Calculated properties

PBEsol gives a thin (111)-oriented layer of MoO$_2$ (about 8 Å thick) a lattice constant a of 3.463 Å, a mean distance to the nearest neighbour of 2.095 Å and a height between the outermost atoms of 7.048 Å. r²SCAN predicts that a cadmium substitutional on zinc ($\mathrm{Cd_{Zn}}$) in Cu$_6$Zn [R$\bar{3}$] (1 in 4) has a lattice constant a of 6.799 Å, a lattice constant c of 6.266 Å, a mean distance from the doped site to its 12 nearest neighbours of 2.627 Å and a change in volume per atom of 2.027 %. r²SCAN gives a chromium substitutional on titanium ($\mathrm{Cr_{Ti}}$) in Cu3Au-type TiPt$_3$ (1 in 8) a lattice constant a of 3.919 Å, a mean distance from the doped site to its 12 nearest neighbours of 2.794 Å and a change in volume per atom of -0.138 %. r²SCAN predicts that P substituting for In in InNbO4 [P2/c] (1 in 4) has a lattice constant a of 4.751 Å, a lattice constant b of 5.990 Å, a lattice constant c of 5.122 Å, a mean distance from the doped site to its 6 nearest neighbours of 2.219 Å and a change in volume per atom of 0.402 %.